r²SCAN gives an extra Ir atom in amorphous Ta3N5 (mean over cells' lowest sites) (remark: not checked against measurements; a learned potential made the glass; charge or spin leaves the guest in some cells; a charge between them is left out, as it didn't stay on the guest) a (+1/-1) defect level above the top of the valence band of 1.36 eV.

r²SCAN+rVV10 gives Cl2 adsorbed on bare rutile-phase SnO2(110) (coverage 0.78 per nm², intact) (remark: at best metastable, as a reacted form is lower in r2SCAN+rVV10) a shortest Cl(adsorbate)-Sn(surface) bond length of 2.73 angstrom and a largest adsorption-induced change in Cl-Cl bond length of 0.090 angstrom.

GGA-PBEsol predicts that Ni [Fm-3m] (in shear on (001) along [110], other stresses relaxed) (remark: past the first instability in PBEsol) has a length of the most stretched Ni–Ni bond at 17.5% shear strain of 2.658 angstrom, a length of the most stretched Ni–Ni bond at 21% shear strain of 2.707 angstrom, a length of the most stretched Ni–Ni bond at 24.5% shear strain of 2.758 angstrom and a length of the most stretched Ni–Ni bond at 28% shear strain of 2.808 angstrom.

RPBE//rev-vdW-DF2 predicts that the reaction SiH3CH3* → CH3* + SiH3* on Si-terminated MnP-type RhSi(011) (axes b < a < c) precovered with 4.4 PF3 per nm² (1.58 nm² cell) (remark: only an estimate, as no saddle converged) has a reverse activation energy relative to the separately adsorbed products of 2.35 eV and a transition-state energy relative to the gas-phase reactant of 3.22 eV.

PBEsol on HSE06 geometries gives Be on Ga's site next to Be on Ga's site in wurtzite GaN [P63mc] (charge -1, spin 1/2, about Cs symmetry, nucleus: Ga with 4 N at 1.95 Å, 5.13 Å from the atom with the most spin) a CQ(⁶⁹Ga) of -3.64 MHz and a local spin population from Voronoi analysis of 0.003 electrons.

HSE06 at r²SCAN's lattice predicts that a vacancy–Si defect pair (Va_{P}–Si_{In}) in ZB InP (charge 0, Cs symmetry) has a mean Si–P distance over 3 neighbors of the defect Si atom in a 64-site cell with one k-point of 2.374 angstrom.

DD-PBE0 on HSE06 geometries gives a vacancy–Li defect pair (Va_{Mg}–Li_{Mg}) in B1 MgO (charge 0, spin 1/2, about C2v symmetry) a total spin-up minus spin-down population of the Li atoms of 0.01 electrons, a total spin-up minus spin-down population of the Mg atoms of -0.01 electrons and a total spin-up minus spin-down population of the O atoms of 1.00 electrons.

r²SCAN+rVV10 predicts that the reaction O-H* + AlMe3 → O-AlMe2* + CH4 (first ligand exchange) on Si(111), with one OH on each top Si atom (1.15 nm² cell) has a TS bond length of the new H-C bond of 1.54 angstrom, a TS bond length of the new Al-O bond of 1.88 angstrom, a saddle-point distance R(O···H) of the bond broken in the reaction of 1.15 angstrom, a saddle-point distance R(Al···C) of the bond broken in the reaction of 2.08 angstrom and a lower limit of the transition-state imaginary vibrational frequency of 1019 1/cm.

HISS predicts that an H atom in an interstitial position near the boundary between orthorhombic HfO2(100) and amorphous SiO2 (1.0 Å into the amorphous SiO2 from interface 2, bonded to 1 O at charge +1, bonded to 1 Hf + 1 Si at charge -1) (remark: one site in one model; the H stays a proton, with its electrons on the stack's own atoms; the same calculation in HSE06 missed its lab check) has an effective correlation energy U for defect charge q = 0 of -1.99 eV.

LDA predicts that t-ZrO2 (P42/nmc) with 3.12% N on the anion sites and 1.56% compensating O vacancies (per O site) (clamped to the polar phase's (001) plane at -2% biaxial strain, in its own lowest orientation, Zr32O61N2 cell) (remark: the same calculation in r2SCAN+rVV10 missed its lab check) has a total energy difference with respect to the Pca2_1 ferroelectric film of -19.5 meV per formula unit.

r²SCAN+rVV10 predicts that a gain peak (mostly the up-and-down vibration of H bonded to three Mo) in the infrared difference spectrum (after less before, reacting groups only, field normal to the surface, 20 cm-1 line width) of the step N2H4 → NHNH2* + H* (N2H4 dissociates at a bond to H) on Mo(110) with a (2×1) half-layer of O in threefold hollows (1.1 nm² cell) (remark: not checked against measurements; the product may have lower forms) has an increase in IIR per cell, reported as one line of the same peak amplitude of 1.9 km/mol.

r²SCAN molecular dynamics gives the recoil ejection of OH from the surface of rearranged form of amorphous HfO2 with F, then modified (added HF: 3.3 per nm²) (kick along the outward normal to the group OH as a whole, which has 3 O-Hf bonds to the surface and whose O lies 3.07 Å below the highest atom, 1.19 nm² cell at 0 K, one trajectory after a recoil of 8.114 eV) (remark: a learned potential made the glass) a net potential-energy increase ΔEp after 77.11 fs of 6.86 eV and a net potential-energy increase ΔEp after 98.53 fs of 7.04 eV.

PBEsol ΔSCF on r²SCAN+rVV10 geometries predicts that a C atom (in C6H16NSi; bonded to H, N and 2 C; one of 2 alike) of reacted SiH3(NiPr2) (split into C6H16NSi (on Cu and O) and H (on Cu)) on bare (111) face of Cu2O (coverage 0.81 per nm²) (remark: not checked against measurements; another termination may be more stable; the surface is metastable, as it has a lower form; includes a rearrangement of the slab; other products may be lower; less sure, as electrons probably drifted into a level that the hole pulls down) has a core-level C 1s binding-energy shift (relative to C bonded to H, N and 2 C in gaseous SiH3(NiPr2)) of 0.02 eV.

r²SCAN on r²SCAN+rVV10 geometries predicts that a C atom (bonded to 3 C and Sc; one of 2 alike) of intact adsorbed Sc(MeCp)3 on SiO2(101) (α-cristobalite, single SiOH: 4.9 nm⁻²) (coverage 0.61 per nm²) (remark: partly dissociated, with a bond stretched by over 18%) has an initial-state Bader charge of C (no core hole) of -0.18 e, a Bader charge on C in the core-hole state, including the charge of the hole of -1.25 e, an increase in the adsorbate's Bader electron population with the core hole (an overestimate of the charge transfer) of 0.07 and a difference between the highest and lowest initial-state C 1s shifts of like atoms of 0.09 eV.

r²SCAN+rVV10 on rescaled rev-vdW-DF2 geometries gives atomic S on the N-terminated ε-TaN(10-11) surface (1.2 S atoms/nm², most stable site) (remark: the same calculation in rev-vdW-DF2 missed its lab check on pure metals) an adsorption energy Ead of sulfur with μ_S = E(H2S) − E(H2) (gas-phase molecules, Ead < 0 exothermic) of -3.20 eV.

LDA predicts that SrHfO3 (perovskite, 8 f.u.) with 1 Zn-for-Hf and 2 Nb-for-Hf substitutions (lowest arrangement found, stress-free, space group P-1, pseudocubic axes a ≤ b ≤ c) (remark: the same calculation in r2SCAN+rVV10 missed its lab check) has a soft-mode frequency (E ∥ a) of 188 1/cm, a soft-mode wavenumber along b of 189 1/cm, a soft TO mode frequency for E ∥ c of 164 1/cm, an a-axis soft-mode contribution normalized to the a-axis ionic dielectric constant of 0.11, a soft-mode fraction of the ionic dielectric constant along b of 0.13 and a fractional soft-mode contribution to ε_ion along c of 0.19.

r²SCAN+rVV10//rev-vdW-DF2 gives the splitting of surface-bound SiHCl3 into surface-bound SiCl3 and one hydrogen adatom on the Si termination of C54-TiSi2(111) precovered with N(CH3)2 at an areal density of 3.7 nm⁻² (1.36 nm² cell) (remark: the same calculation in rev-vdW-DF2 missed its lab check on clean surfaces' barriers; the barrier may be too high, as the path starts above the reactants' lowest state; the layer rearranges into a higher form than its reference, and a lower one may exist; DFT didn't follow the whole path) an activation energy (Ea) relative to the adsorbed reactant state of 1.17 eV and a transition-state energy relative to the gas-phase reactant of 0.76 eV.

G0W0@ωB97X-D3(BJ)//ωB97X-D3(BJ) gives gaseous Ti(NHMe)(NMe2)3 (name: tris(dimethylamido)(methylamido)titanium) (remark: not checked against measurements) an ionization energy of occupied level 13, counted from the highest, degenerate levels grouped of 15.4 eV, an ionization energy of occupied level 14, counted from the highest, degenerate levels grouped of 15.6 eV, an ionization energy of occupied level 15, counted from the highest, degenerate levels grouped of 19.5 eV, an ionization energy of occupied level 16, counted from the highest, degenerate levels grouped of 20.9 eV, an ionization energy of occupied level 17, counted from the highest, degenerate levels grouped of 22.5 eV and an ionization energy of occupied level 18, counted from the highest, degenerate levels grouped of 25.9 eV.

PBE0-D4//rev-vdW-DF2 gives gaseous Mg2(C8H11N2)2(tBu)2 in the saturated vapor over solid Mg2(C8H11N2)2(tBu)2 (C8H11N2 has SMILES CC(C)N=Cc1ccc[n-]1) (molecular crystal, space group P-1, 1 formula unit per primitive cell) (remark: the same calculation in rev-vdW-DF2 missed its lab check on differences between like compounds; melting and decomposition are ignored; this method overstates metal-organics' vapor pressures, on average over tenfold) a mole fraction in the saturated vapor at a total pressure of 1 Torr of 0.73.

PBEsol ΔSCF on r²SCAN+rVV10 geometries gives a C atom (in a molecule with no bond to the surface; bonded to 3 H and C; one of 6 alike) of intact adsorbed SiH2(NHtBu)2 on β-Si3N4(0001) surface with 6.0 NH2 and 6.0 NH groups per nm² (coverage 0.67 per nm²) (remark: its lab check passed, but had no case like this) a C 1s binding energy (referenced to the vacuum level of the adsorbate-free surface, calibrated to one measured line) of 288.97 eV.

r²SCAN+rVV10 gives a free-standing (011) film of 8 cation layers cut from polar orthorhombic (Pca21) Hf0.5Zr0.5O2 (polar axis c, Hf and Zr in alternate planes, with 2 × (F⁻ added on the positive face and O replaced by F on the negative face) per 37 Å² cell) (remark: not checked against measurements; the bare film is only metastable; it may have no barrier to the lower form; only metastable) an ionization potential change ΔI compared with the bare slab (bulk valence band top to vacuum level, both faces averaged) of -0.17 eV.

r²SCAN with half a core hole gives an O atom (neighbours Ga at 1.85 Å (which has 5 O), Ga at 1.86 Å (4 O), Zn at 2.05 Å (5 O)) in amorphous Ga-Zn-O with Ga:Zn = 2:1 (defect-free, quenched sample 3, 1 eV broadening, energy scale calibrated to ZnO's measured peak) (remark: not checked against measurements; a learned potential made the glass) a maximum cross-section σ_max of the 1st of 3 O K-edge absorption peaks of 0.91 Mb, an O K-edge absorption cross section at the 2nd of 3 peaks of 1.25 Mb and an absolute height of the 3rd of 3 oxygen K-edge absorption peaks of 0.47 Mb.

DD-r²SCAN gives an Ir substitutional on Ga in beta-Ga2O3 [C2/m] (in its lowest form at each charge) (remark: not checked against measurements) a relaxation volume in charge state +2 with the Fermi level at the valence band maximum of 3.2 Å3 and a trace of the relaxation volume tensor for q = +2, EF at the CBM of 17.5 Å3.

r²SCAN gives Cu_In + H near the interface of amorphous HfO2 on amorphous In2O3 (3.2 Å into the amorphous In2O3 from interface 1) (remark: one site in one model; a metastable level in HSE06; the glass itself may hold the carrier; its depth differs with its charge; not checked against measurements) a defect level (+1/0) above EV of a-In2O3 of 0.97 eV.